Computed values

Formula & System & Method & Remark & Defect passivation energy (products minus reactants) for a molecular H$_{2}$ reservoir, with E$_{F}$ midway between the VBM and CBM of 4H-SiC [eV] \\
\hline
Al on Si's site with added H near the interface of SiO2 on the polar faces of 4H-SiC & 3.2 Å into the 4H-SiC from interface 1, the Si face, (0001), of 4H-SiC against SiO2 & HISS & one site in one model; not checked against measurements & 0.62 \\